DFT results

* nitrogen substituting for oxygen together with added hydrogen near the amorphous Al2O3/amorphous InGaZn4O7 interface, 6.4 Å deep in a-InGaZn4O7, measured from interface 1: HSE06 (remark: one site in one model; a nearby site is lower; a lower state of another sort isn't counted; includes a wider rearrangement of the stack; not checked against measurements) Eb (positive if bound) vs. interstitial H 6.9 Å into amorphous InGaZn4O7, EF at mid-gap of amorphous InGaZn4O7 -0.52 eV